DFT results

We ran HSE06 on Os on the Ga site in InGaZnO4 in P2/m, No. 10 (Ga and Zn ordered in rows, charge 0, spin 3/2, about Cs symmetry, nucleus: Os with 5 O at 1.95 to 2.22 Å, part of the defect and with the most spin) (remark: transition-metal guests' couplings missed their lab check; much of the isotropic part may be the PAW potential's error; the PAW potential made test molecules' isotropic parts too large; the orbital term is left out, and may be large; the isotropic part lacks core polarization; in a test radical the isotropic part was over 25% off the all-electron value) and found that its principal value of A(¹⁸⁹Os) with the smallest absolute value is 1.21 MHz, its principal ¹⁸⁹Os hyperfine coupling constant (second largest in magnitude) is 54.8 MHz and its largest-magnitude principal value of the ¹⁸⁹Os hyperfine tensor is -67.3 MHz.